We ran r²SCAN on BiNa2SbS4 (space group P2/m) and found that its computed VBM–CBM gap is 1.35 eV.
When ordered Ba0.5Sr0.5Cu (space group P-6m2) is calculated with phonons alone in r2SCAN, at 300 K, the electron λ_mfp (300 K, r2SCAN) is 11.3 nm.